DFT results

Rh2Pt7 (space group P-31m), Ni substituting for Pt (next to 6 Pt and 6 Rh), 1 in 21 by r2SCAN meta-GGA (remark: doubtful: the cells may be in different spin or electronic states, so their differences needn't come from the stated change) => ΔE<sub>sub</sub> -0.36 eV